Compound & Space group & Case & Method & Remark & Defect formation enthalpy ΔH$_{f}$ [eV] \\
\hline
Mg$_{14}$NiSn & P-6m2 & neutral nickel-on-magnesium antisite (next to 10 Mg, 1 Ni and 1 Sn), 32-atom cell, chemical potentials of the pure elements & hybrid DFT (HSE06) & doubtful: it includes the strain energy of another functional's geometry & 0.22 \\